Simulation summary

DFT (PBE) gives Vac_Se^0 in a sheet of Sb2SeTe2 (35-atom cell) a calculated widest gap near the Fermi level of 0.363 eV and a calculated gap between filled and empty levels of 0.271 eV. r2SCAN+D3(BJ) gives a sheet of monoclinic TiSnS2Se2 [Cm] (1 layer) a mean distance to the nearest neighbour of 2.511 Å, a height between the outermost atoms of 2.984 Å, a lattice constant a of 3.566 Å and a lattice constant b of 6.430 Å. DFT (PBEsol) gives the (110) surface of half-Heusler NiMnSb [F-43m] (8.2 Å film) a mean distance to the nearest neighbour of 2.460 Å, a distance between the film's outermost nuclei of 6.388 Å and a shortest distance between two atoms of 2.367 Å. SevenNet-l3i5 (machine-learned potential) gives orthorhombic titanium monosilicide [Cmmm] a volume of 15 Å³/atom. PBE+D3(BJ) gives monoclinic NbMoSe4 [Cm] a lattice constant a of 12.49 Å, a lattice constant b of 3.358 Å, a lattice constant c of 5.822 Å, a density of 6.949 g/cm³, a mean distance to the nearest neighbour of 2.546 Å and a β of the conventional cell of 98.94 °. DFT (PBEsol) gives the (11-20) surface of rhombohedral SnGeSTe [R3m] (4.1 Å film) a calculated band gap of 1.0 eV. DFT (PBEsol) predicts that the (110) surface of NaCl-type calcium selenide (10.4 Å film) has an ionization energy of 4.3 eV. DFT (PBEsol) gives the (110) surface of tetragonal PbSnTe2 [P4/mmm] (12.7 Å film) an ionization energy of 4.2 eV. PBE+D3(BJ) predicts that orthorhombic ordered Si0.5Ge0.5O2 [Pnc2] has a calculated widest gap near the Fermi level of 2.907 eV and a calculated gap between filled and empty levels of 2.907 eV. DFT (PBE) predicts that a neutral H interstitial in YTaO4 [P21] (24-atom cell) has a largest shift of a host atom of 0.231 Å. DFT (r2SCAN) gives L12 Pd3Pt (remark: doubtful) a density of states within about 0.4 eV of the Fermi level of 1.500 states/eV per atom. CHGNet 0.3.0 (machine-learned potential) predicts that orthorhombic MgCoF4 [Cmmm] has a bulk modulus of 68 GPa. DFT (PBE) gives the (001) surface of monoclinic ordered NiGe0.5Si0.5 [P2_1] (4.6 Å film) a density of states within about 0.2 eV of the Fermi level of 0.422 states/eV per atom. MACE-MPA-0 (machine-learned potential) predicts that tetragonal Pb3SnTe3S [P4/mmm] (remark: doubtful: the cell and its end members may not have kept one structure) has an energy of mixing from Pb3SnS4 and Pb3SnTe4 in the P4/mmm structure of 51.17 meV/atom. PBE+U predicts that the (100) surface of rutile vanadium dioxide (6.9 Å film) (remark: doubtful: it includes the strain energy of another functional's geometry) has a surface energy of 0.4 J/m2. DFT (r2SCAN) gives MoB-type tungsten monoboride a density of states within about 0.2 eV of the Fermi level of 0.290 states/eV per atom. PET-OMAD-S (machine-learned potential) gives monoclinic Cd4ZnSe4S [Cm] a transverse speed of sound in a polycrystal of 1.783 km/s and an elastic Debye temperature of 201.3 K. DFT (PBEsol) gives Vac_Hf^0 (site 2 of 4) in tetragonal Hf8N5 [P-4m2] (26-atom cell) a density of states within about 0.4 eV of the Fermi level of 0.442 states/eV per atom. DFT (PBEsol) predicts that tetragonal W3Ge2Si4 [I4/mmm] has a density of states within about 0.4 eV of the Fermi level of 0.189 states/eV per atom. DFT (PBE) gives hexagonal BaAlGe [P-6m2] a density of states within about 0.4 eV of the Fermi level of 0.532 states/eV per atom. DFT (r2SCAN) predicts that monoclinic ordered PdTe0.5S1.5 [P2_1] (remark: doubtful: it includes the strain energy of another functional's geometry) has an energy of formation of -0.2 eV/atom. DFT (PBE) predicts that trigonal NaAg3C2O6 [P-3m1] (remark: doubtful: the cell and its end members may not have kept one structure) has an energy of mixing from Na2CO3 and Ag2CO3 in the P63/mmc structure of -15.69 meV/atom. DFT (PBE) predicts that the (110) surface of Mg2CdZnO4 [P4mm] (11.1 Å film) has a surface energy of 0.5 J/m2. PET-OMat-S (machine-learned potential) predicts that monoclinic Ti2TaVGe2Si6 [C2] has a shear modulus (Hill average) of 109.0 GPa, a Young's modulus (Hill average) of 263.5 GPa, a highest zone-centre vibration of the computed cell of 409.6 cm⁻¹ and an energy of mixing from TiVGeSi3 and TiTaGeSi3 in the C2 structure of 0.926 meV/atom.